First-principles data

Ge2SiN4 in Pm, +3.6% shear strain between [001] and [010]; GGA-PBE (remark: doubtful); directionally averaged hole effective mass (harmonic mean): 1.521 m_e